Calculations on the reaction SiH2Cl* + H* → SiH2* + HCl(g) (elimination from an adsorbed fragment; the group's Cl leaves with the other site's H) at the two atoms of one dimer (Ge-SiH2Cl and Ge-H) on Si(001)-(2×1) with all other surface sites capped by H (2.36 nm² surface cell) with transition-state theory on RPBE//r²SCAN+rVV10 (remark: not checked against measurements; a lower path may exist) yield a log10(k/s⁻¹) from the start of the reaction path at 400 °C of -6.0, a log10(k/s⁻¹) from the start of the reaction path at 600 °C of -1.5, a log10(k/s⁻¹) from the start of the reaction path at 800 °C of 1.3 and a log10(k/s⁻¹) from the start of the reaction path at 1000 °C of 3.3.